First-principles data

Calculations on InGaS3 (space group R3m) with HSE06+D3 (remark: doubtful) yield a hole eff. mass (directional harmonic avg.) of 0.891 m₀.
With WC, we obtain for Ag2LiSbS4 (space group I-42m) (remark: doubtful: the gap is so narrow that the bands may be inverted) a hole eff. mass (directional harmonic avg.) of 0.231 m₀.
Calculations on BaZnC2O6 (space group R-3m) with r2SCAN-L yield a hole eff. mass (directional harmonic avg.) of 1.887 m₀.
With r²SCAN, we obtain for LaScAl2O6 (space group P4/mmm) (shear strain of +2.25% between the [100] and [001] directions) a hole eff. mass (directional harmonic avg.) of 0.791 m₀, a strain energy per atom of 2.306 meV/atom and a shear stress σ_s of 3.249 GPa.
Calculations on W3Se2Te4 (space group P3m1) with rev-vdW-DF2 yield a hole eff. mass (directional harmonic avg.) of 0.669 m₀.
With mTASK, we obtain for ScIn2Ga2N5 (space group Imm2) a hole eff. mass (directional harmonic avg.) of 0.640 m₀.
Calculations on C10H12P2O4 (space group P-1) with r2SCAN+D4 yield a hole eff. mass (directional harmonic avg.) of 2.123 m₀.
Calculations on bismuthyl fluoride (BiOF) (space group R-3m) (shear strain of +4.5% between the [1-100] and [0001] directions) with r2SCAN+D4 (remark: doubtful) yield a hole eff. mass (directional harmonic avg.) of 1.899 m₀.